{"compound": "Si", "system": "interstitial Ti (Ti_i), charge +1, spin 3/2, about Td symmetry, nucleus: Si with 4 Si at 2.35 to 2.42 Å and 1 Ti at 2.77 Å, 2.77 Å from the atom with the most spin, mean of 6 alike", "method": "r2SCAN on HSE06 geometries", "remark": "the isotropic part lacks core polarization", "Si-29 contact hyperfine constant [MHz]": -1.47, "A_dip(²⁹Si) (A∥ = A_iso + 2A_dip) [MHz]": -3.60}
{"compound": "4H-SiC", "system": "native Si interstitial (Si_i), 4H polytype, charge -1, spin 1/2, about C1 symmetry, nucleus: Si with 2 C at 1.79 to 1.85 Å and 3 Si at 2.04 to 2.48 Å, part of the defect and with the most spin", "method": "PBEsol on HSE06 geometries", "remark": "this charge is never the stable one; the isotropic part lacks core polarization", "Si-29 contact hyperfine constant [MHz]": -150, "A_dip(²⁹Si) (A∥ = A_iso + 2A_dip) [MHz]": -48.2}
{"compound": "alpha-quartz SiO2", "space_group": "P3221", "system": "Zr on Si's site next to a vacancy of O, charge -1, spin 1/2, about C1 symmetry, nucleus: Si with 3 O at 1.68 Å, 2.66 Å from the atom with the most spin", "method": "r2SCAN on HSE06 geometries", "remark": "the isotropic part lacks core polarization", "Si-29 contact hyperfine constant [MHz]": 76.9, "A_dip(²⁹Si) (A∥ = A_iso + 2A_dip) [MHz]": -7.51}
{"compound": "β-Si3N4", "space_group": "P63/m", "system": "Si on N's site next to a vacancy of N, charge -3, spin 1/2, on the N site with 3 Si at a mean 1.74 Å and the N site with 3 Si at a mean 1.74 Å, about C1 symmetry, nucleus: Si with 2 N at 1.79 to 1.83 Å and 2 Si at 2.18 to 2.34 Å, 2.34 Å from the atom with the most spin", "method": "HSE", "remark": "the isotropic part lacks core polarization", "Si-29 contact hyperfine constant [MHz]": -87.6, "A_dip(²⁹Si) (A∥ = A_iso + 2A_dip) [MHz]": -12.9}